DFT results

SrPbHf2O6 (Imm2), Va_O^× center (site 1 of 3), 30-atom cell by ωB97X (remark: doubtful) → calculated largest eigenvalue gap in the neighborhood of the Fermi level 5.554 eV
LaAgSeTe (P2_1/c), Te_Se^× center, 32-atom cell by HSE06 → calculated largest eigenvalue gap in the neighborhood of the Fermi level 1.206 eV, calculated gap between the highest occupied and lowest unoccupied levels 1.206 eV
SnS2 (Fd-3m) by LDA → calculated largest eigenvalue gap in the neighborhood of the Fermi level 0.918 eV, calculated gap between the highest occupied and lowest unoccupied levels 0.918 eV; vs measured: SnS2 (P-3m1): band gap = 2.2 eV (298 K, direct)
Ga6PAs5 (P31m), Va_As^× center (site 1 of 2), 36-atom cell by r2SCAN+D3(BJ) → calculated largest eigenvalue gap in the neighborhood of the Fermi level 0.373 eV, calculated gap between the highest occupied and lowest unoccupied levels 0.000 eV